crystal & symmetry & system & theory & remark & result \\
\hline
corundum-type Ga$_2$O$_3$ & - & interstitial Ar & DD-RSH-CAM & the guest may have taken a host atom's site & distance from the Ar atom to its nearest neighbour, Ga (charge +4) 2.33 Å \\
luzonite Ga$_3$AlAs$_4$ & P$\bar{4}$3m, No. 215 & substitutional H on the As site, alloy with ordered site occupancies & DD-RSH-CAM & - & distance from the H atom to its nearest neighbour, Al (charge +2) 1.67 Å; displacement of the H atom from the lattice site (charge +2) 0.63 Å; distance from the H atom to its nearest neighbour, Al (charge 0) 1.81 Å; displacement of the H atom from the lattice site (charge 0) 1.25 Å; distance from the H atom to its nearest neighbour, Ga (charge -2) 1.62 Å; displacement of the H atom from the lattice site (charge -2) 1.11 Å \\
Ge-Si bond breaking by H2O in the water-solvated Ge(OH)F$_2$-SiH$_3$ cluster model of SiGe & - & associative mechanism in pure water, 3 extra explicit H2O, alternative to the lowest-energy path found & r²SCAN-D4/SMD//B3LYP-D4 & this method missed its lab check; rough, as a constrained structure stands in for a saddle; ωB97M-V's barriers for Ge and SiGe are far above those from measured etch rates & Gibbs energy barrier at 25 °C (largest rise from the reactants or any minimum reached first) 177.8 kJ/mol \\
a-In–Ga–Zn–O with cation ratio In:Ga:Zn = 2:3:1 & - & Zn atom (bonded to 5 O at 2.01 to 2.19 Å), defect-free, melt-quenched sample 3 & r2SCAN & such values missed their lab check; a learned potential made the glass & quadrupole coupling C_Q of ⁶⁷Zn -9.3 MHz; field-gradient asymmetry η 0.85 \\
4H-SiC & P63mc & Sb on Si's site, 4H polytype, hexagonal (h) Si site, charge +1 & PBEsol (partly with r²SCAN force constants) + T-matrix & not checked against measurements; the defect's scattering is probably a little low; a charged defect's resonance can depend on the cell's size; from a small supercell, whose images affect the defect strongly & lowest resonant phonon-scattering frequency (sharp or broad, from the scattering phase shifts) 4.7 THz \\
gas-phase abstraction Ru(cod)(CO)3 + NH2 → Ru(cyclo[CH2CH2CHCHCH2CHCHCH])(CO)3 + NH3 & - & cod: 1,5-cyclooctadiene & PBE0-D3(BJ)//ωB97X-D3(BJ) & the same calculation in ωB97M-V missed its lab check on activation energies & activation enthalpy at 298 K (from separated reactants, doublet path) -5.5 kJ/mol \\
TaN & P-62m & In on Ta's site, the lowest of the inequivalent sites, rich limits set by the pure elements or spontaneous vacancies, ignoring other compounds & PBEsol on r²SCAN geometries & not checked against measurements; may not be converged with the cell's size & solution energy (Ta-rich, In from bulk In) 3.95 eV; solution energy (N-rich, In from bulk In) 1.26 eV \\
adsorbate-free TiN(100) & - & one impact of a neutral 35 eV Ar atom, at normal incidence, aiming point 0.1 Å from the highest-lying atom (N), impact line 0.10 Å from top N and 0.10 Å from Ti 2.2 Å deeper than the top, slab temperature 0 K, depths taken below the host's highest atom, negative above it & r²SCAN molecular dynamics & one trajectory, not a mean & depth of the projectile (at 1 fs) -3.57 Å; depth of the projectile (at 6 fs) -2.92 Å; depth of the projectile (at 11 fs) -2.27 Å; depth of the projectile (at 16.3 fs) -1.63 Å; depth of the projectile (at 22.6 fs) -1.00 Å; depth of the projectile (at 25.4 fs) -0.78 Å \\
HfO$_2$(001) (monoclinic, clean surface) & - & Si atom (in C4H13N2Si; bonded to H and 2 N, and to O of the surface) of reacted SiH(NMe2)3 (split into C4H13N2Si (on Hf and O) and C2H6N (on Hf)), θ = 0.95 nm⁻² & HSE06 ΔSCF on r²SCAN+rVV10 geometries & not checked against measurements; the surface is metastable, as it has a lower form; other products may be lower & core-level Si 2p3/2 binding-energy shift (relative to Si bonded to H and 3 N in gaseous SiH(NMe2)3) 0.58 eV \\
Mo$_3$Al & Pm$\bar{3}$n, No. 223 & substitutional Na on the Mo site, chemical potentials bounded by the elemental phases or spontaneous vacancy formation, competing compounds not considered & PBEsol on r²SCAN geometries & not checked against measurements & solution energy (Mo-rich, Na from bulk Na) 3.92 eV; solution energy (Al-rich, Na from bulk Na) 3.60 eV \\
the gas-phase abstraction WH2Cp2 + F → WHCp2 + HF & - & - & transition-state theory with Eckart tunneling on PW6B95-D3(BJ)//ωB97X-D3(BJ) & not checked against measurements; in ωB97M-V at 300 °C it's limited by collisions, so only an upper bound; overstated, as the saddle lies below the reactants; strong spin-orbit coupling is left out & log10 of the rate constant in cm³ molecule⁻¹ s⁻¹ (100 °C, high-pressure limit) -9.3; log10 of the rate constant in cm³ molecule⁻¹ s⁻¹ (200 °C, high-pressure limit) -9.2; log10 of the rate constant in cm³ molecule⁻¹ s⁻¹ (300 °C, high-pressure limit) -9.2; log10 of the rate constant in cm³ molecule⁻¹ s⁻¹ (400 °C, high-pressure limit) -9.2 \\
the reaction CH3* → CH2* + H* on Al-terminated D023-ZrAl3(110) & - & - & rev-vdW-DF2 & not checked against measurements & reaction energy (each species adsorbed separately) -0.19 eV \\
Si$_{0.5}$Ge$_{0.5}$(100) with all dimers as OH–Si–Ge–H, alternating in orientation along the row & - & C atom (in C5H2F6O2; bonded to O and 2 C) of reacted hexafluoroacetylacetone (enol) (inserted into a surface Ge-Si bond), θ = 0.82 nm⁻² & r²SCAN+rVV10 & one random arrangement of the alloy; other products may be lower & bond length C-O 1.34 Å; shortest bond length C-C 1.34 Å; longest bond length C-C 1.51 Å; height above the adsorbate-free surface's top heavy atom 1.7 Å \\
adsorbate-free AlN(10$\bar{1}$0) & - & ordered monolayer of the carboxylic acid C12H25NO2 (R-COOH → RCOO* + H*, R = 11-aminoundecyl, H* on a surface anion), molecular coverage 2.59 nm⁻², 2 per periodic cell & r²SCAN+rVV10 on rev-vdW-DF2 geometries & not checked against measurements & reaction energy per molecule (from the uncoated surface and the gas, negative if favourable) -5.68 eV \\
Ta in fcc Rh (at the Σ3 (111)[1$\bar{1}$0] coherent twin STGB) & - & substitutional at Rh site, 3.2 solute atoms/nm² & PBEsol + Landauer transport & the same calculation in r2SCAN missed its lab check on pure metals' clean boundaries; may not be converged & specific resistance added to the clean boundary's 0.157 fΩ m²; specific resistance 0.235 fΩ m²; mean electron reflection probability 34.1 %; Landauer conductance per area 1.450 ×10¹⁵ S/m² \\
acidic hydrolytic cleavage of the Ti-O bond joining Ti(OH)$_3$ and OSi(OH)$_3$ by H$_3$O⁺ in aqueous solution, as a cluster model of titanium silicate & - & microsolvated by 3 additional H2O, c(etchant) = 1 mol/L, bond hydrolysis & ωB97M-V/SMD//B3LYP-D4 & this method missed its lab check; the change with temperature is unreliable; the metal has fewer neighbors than in many solids, so may react far more easily than its film; the metal may hold too few waters; ωB97M-V's barriers on metals are below measured ones; forms with a further bridge, which can be much lower, were left out & Gibbs energy barrier at 80 °C (largest rise from the reactants or any minimum reached first) 37.9 kJ/mol; log10 of the Eyring rate per bond in s⁻¹ (80 °C, 1 mol/L of etchant) 7.3; Gibbs energy barrier at 160 °C (largest rise from the reactants or any minimum reached first) 55.6 kJ/mol; log10 of the Eyring rate per bond in s⁻¹ (160 °C, 1 mol/L of etchant) 6.3 \\
the reaction Co(CH2CHCH2)(CO)3* → Co(CH2CHCH)(CO)3* + H* on Si-terminated CoSi2(111) precovered with 8.1 H per nm² & - & 1.49 nm² cell & r²SCAN+rVV10//rev-vdW-DF2 & the same calculation in rev-vdW-DF2 missed its lab check on clean surfaces' barriers; the layer has a lower arrangement that the search missed; the barrier may be far too high, as the path may not begin at the reactant's lowest pose; any barrier to entering the layer is left out & energy of the transition state relative to the gas-phase reactant -0.45 eV \\
Sb_3 cluster on a 1T-PtSe$_2$ monolayer & - & no reaction with the surface & rev-vdW-DF2 & the same calculation in r2SCAN+rVV10 missed its lab check & energy of the heaped or upright form less the flat-lying form 0.79 eV \\
a-In–Ga–Zn–O with cation ratio In:Ga:Zn = 1:2:1 & - & O atom (bonded to 2 Ga and 1 Zn; 3.35 Å from the defect) at an O vacancy (charge +2; the missing O was bonded to 1 In, 2 Ga and 1 Zn; nearest metals In at 2.2 Å, Ga at 2.3 Å, Ga at 2.3 Å, Zn at 2.4 Å and Ga at 3.2 Å) & LAK on r²SCAN geometries & such values missed their lab check; a learned potential made the glass; includes a lasting rearrangement of the glass & quadrupole coupling C_Q of ¹⁷O 4.47 MHz \\
Al4Sb3As & P-43m & Ti on Al's site, an ordered alloy & HSE06 & this method missed its lab check on levels & zero phonon line (hole capture at charge -1) 1.04 eV; relaxation energy (hole capture at charge -1) 0.09 eV; emission peak if radiative (hole capture at charge -1) 0.95 eV; emission width at 300 K (hole capture at charge -1) 0.16 eV \\
bare NiSi(010), in the setting Pnma, whose b is the shortest axis & - & Ge atom (bonded to 4 Cl, and to Si of the surface) of intact adsorbed GeCl4, coverage 0.89 per nm² & PBEsol ΔSCF on r²SCAN+rVV10 geometries & not checked against measurements; the thin slab distorts; the surface is metastable, as it has a lower form; partly dissociated, with a bond stretched by over 18%; a 3p hole stands in for the 3d one; at best metastable, as a reacted form is lower & core-level Ge 3d5/2 binding-energy shift (relative to Ge bonded to 4 Cl in gaseous GeCl4, after adding the adsorbate-free surface's work function) -4.14 eV \\
HfF$_4$(100) & - & ligand transfer F* + Al(CH3)3 → CH3* + AlF(CH3)2, which hands CH3 to a top Hf atom (originally bonded to 6 F; already with 1 CH3 in place of as many F), 1.52 nm^2 surface supercell & RPBE//r²SCAN+rVV10 & not checked against measurements; the product has a lower form & reaction energy (from the separated reactants to the separated products) 1.05 eV; desorption energy of the gaseous product 0.96 eV \\
elementary step CH$_3$CH$_2$I* → C$_2$H$_5$* + I* on CH$_3$-covered Ru(0001) with 5.9 preadsorbed CH$_3$ per nm² & - & cell cross-section 1.02 nm^2 & r²SCAN+rVV10//rev-vdW-DF2 & not checked against measurements & reaction energy (each species adsorbed separately) -1.75 eV \\
Si dangling bond back-bonded to three Si atoms near the SiO$_2$/Si(001) interface (model 3) & - & 0.8 Å into the Si from interface 2, total charge 0, reaction: Si• + HCl → Si-Cl + H & RPBE & one path at one site in one model; may include a change elsewhere in the stack; not checked against measurements & reaction energy from separated reactants to separated products 1.78 eV \\